{"formula": "La₆ZnGe₂S₁₄", "sg": "P3, trigonal", "xc": "r²SCAN", "elastic tensor component C11 [GPa]": 101, "elastic tensor component C12 [GPa]": 44.1, "elastic tensor component C13 [GPa]": 46.7, "elastic tensor component C33 [GPa]": 95.0, "elastic tensor component C44 [GPa]": 36.7, "elastic tensor component C14 [GPa]": -3.4}
{"formula": "SrCaZnSb2", "sg": "Cmc21", "xc": "r2SCAN+rVV10 and r2SCAN", "elastic tensor component C11 [GPa]": 99.3, "elastic tensor component C12 [GPa]": 35.9, "elastic tensor component C13 [GPa]": 25.0, "elastic tensor component C22 [GPa]": 78.8, "elastic tensor component C23 [GPa]": 19.6, "elastic tensor component C33 [GPa]": 57.0}
{"formula": "CaBi₂RuO₆", "sg": "C2, monoclinic", "xc": "r2SCAN and HSE06", "elastic tensor component C46 [GPa]": -27.5}
{"formula": "Zn₂InTaN₄", "sg": "Pmn2₁, orthorhombic", "xc": "r²SCAN", "elastic tensor component C44 [GPa]": 55.8, "elastic tensor component C55 [GPa]": 57.4, "elastic tensor component C66 [GPa]": 63.1}
{"formula": "BaBeSiO₄", "sg": "Cm, monoclinic", "xc": "r²SCAN", "elastic tensor component C11 [GPa]": 171, "elastic tensor component C12 [GPa]": 56.8, "elastic tensor component C13 [GPa]": 33.7, "elastic tensor component C22 [GPa]": 255, "elastic tensor component C23 [GPa]": 60.4, "elastic tensor component C33 [GPa]": 176}
{"formula": "Cu₂BeGeTe₄", "sg": "I4̄, tetragonal", "xc": "r2SCAN+rVV10 and r2SCAN", "elastic tensor component C11 [GPa]": 87.9, "elastic tensor component C12 [GPa]": 46.1, "elastic tensor component C13 [GPa]": 46.1, "elastic tensor component C33 [GPa]": 85.9, "elastic tensor component C44 [GPa]": 41.1, "elastic tensor component C66 [GPa]": 41.7}
{"formula": "ZrVSi₂O₇", "sg": "C2, monoclinic", "xc": "r2SCAN+U and HSE06", "elastic tensor component C11 [GPa]": 285, "elastic tensor component C12 [GPa]": 94.6, "elastic tensor component C13 [GPa]": 117, "elastic tensor component C22 [GPa]": 218, "elastic tensor component C23 [GPa]": 138, "elastic tensor component C33 [GPa]": 241}
{"formula": "FeZr₂S₄", "sg": "Cm, monoclinic", "xc": "r2SCAN and PBEsol+U", "elastic tensor component C46 [GPa]": -17.9}
{"formula": "CdGeAsP", "sg": "I2₁2₁2₁, orthorhombic", "xc": "r²SCAN", "elastic tensor component C11 [GPa]": 99.4, "elastic tensor component C12 [GPa]": 50.1, "elastic tensor component C13 [GPa]": 53.1, "elastic tensor component C22 [GPa]": 104, "elastic tensor component C23 [GPa]": 53.5, "elastic tensor component C33 [GPa]": 90.7}
{"formula": "AgInSnSe₄", "sg": "I4̄, tetragonal", "xc": "r2SCAN+rVV10 and r2SCAN", "elastic tensor component C11 [GPa]": 43.8, "elastic tensor component C12 [GPa]": 24.6, "elastic tensor component C13 [GPa]": 28.4, "elastic tensor component C33 [GPa]": 46.8, "elastic tensor component C44 [GPa]": 22.1, "elastic tensor component C66 [GPa]": 22.0}
{"formula": "ZnInAlTe₄", "sg": "I4̄, tetragonal", "xc": "r2SCAN+rVV10 and r2SCAN", "elastic tensor component C16 [GPa]": 0.4}
{"formula": "BaB₁₂H₁₂", "sg": "P31c, trigonal", "xc": "r²SCAN", "elastic tensor component C11 [GPa]": 29.7, "elastic tensor component C12 [GPa]": 13.8, "elastic tensor component C13 [GPa]": 11.2, "elastic tensor component C33 [GPa]": 33.6, "elastic tensor component C44 [GPa]": 9.1, "elastic tensor component C15 [GPa]": -0.5}
{"formula": "BaAlH₅", "sg": "Pna2₁, orthorhombic", "xc": "r²SCAN", "elastic tensor component C11 [GPa]": 60.3, "elastic tensor component C12 [GPa]": 25.2, "elastic tensor component C13 [GPa]": 29.0, "elastic tensor component C22 [GPa]": 72.9, "elastic tensor component C23 [GPa]": 23.2, "elastic tensor component C33 [GPa]": 69.6}
{"formula": "Rb₂LiPO₄", "sg": "Cmc2₁, orthorhombic", "xc": "r²SCAN", "elastic tensor component C11 [GPa]": 99.9, "elastic tensor component C12 [GPa]": 22.1, "elastic tensor component C13 [GPa]": 14.2, "elastic tensor component C22 [GPa]": 59.1, "elastic tensor component C23 [GPa]": 27.0, "elastic tensor component C33 [GPa]": 73.9}
{"formula": "MgGa₂Te₄", "sg": "I4̄, tetragonal", "xc": "r2SCAN+rVV10 and r2SCAN", "elastic tensor component C16 [GPa]": 0.7}
{"formula": "NiTi(PO4)2", "sg": "R3", "xc": "r2SCAN+U and HSE06", "elastic tensor component C15 [GPa]": -1.2}